compound  symmetry  system  functional  remark  result  expt.
Cu₃AsTe₄  I-42m  uniaxially strained by +1% along [100]  PBEsol  metallic, and in good metals electrons carry most of the heat; the lattice part leaves out scattering by electrons, so may be too high  lowest optical phonon at the zone centre (negative if imaginary) 53.16 cm⁻¹; mean lattice thermal conductivity at 300 K 5.914 W/(m K); lattice thermal conductivity across the c axis at 300 K 6.300 W/(m K); lattice thermal conductivity along the c axis at 300 K 5.143 W/(m K); mean lattice thermal conductivity at 300 K with a single isotope of each element 6.013 W/(m K)  unstrained Cu3AsTe4 (phase not stated): thermal conductivity 5.9 W/(m K) (300 K)
Ti6NbAlC4  P-6m2  -  PET-MAD-S 1.6 (machine-learned potential)  without LO-TO splitting  highest zone-center phonon frequency 632 cm-1  -
ordered In₀.₂₅Al₀.₇₅P₀.₅Sb₀.₅  Cm  +2% biaxial strain in (001), no Poisson relaxation  PBEsol  -  energy relative to the unstrained cell 9.087 meV/atom; mean in-plane stress, positive in tension 2.729 GPa  -
HfZnBi  I4/mmm  -  r2SCAN  -  volume 22.4 Å³/atom  -
CaZn₃O₄  Pm-3m  -  rigid-ion Morse (force field)  doubtful: the cell and its end members may not have kept one structure  energy of mixing from CaO and ZnO in the Fm-3m structure 189.8 meV/atom  -
Nb4B2SnTe  P-6m2  +1.2% uniaxial strain along [11-20]  r2SCAN+SOC  -  density of states within about 0.2 eV of the Fermi level 0.377 states/eV per atom; energy relative to the unstrained cell 1.368 meV/atom; uniaxial stress, positive in tension 2.192 GPa  -
Ga₂AlBP₄  R3m  at the lattice parameters of Ga₂AlBAs₄  PET-OMAD-S (machine-learned potential)  without LO-TO splitting  highest zone-center phonon frequency 639 cm-1  -
Ti₄CAs₂N  P-3m1  at the lattice parameters of Ti₄CSb₂N  r2SCAN  -  resistivity from phonons at 300 K (in the basal plane) 55.93 μΩ cm; resistivity from phonons at 300 K (along c) 83.35 μΩ cm; electron-phonon coupling constant λ 0.839; electrons' mean free path at 300 K 2.813 nm  -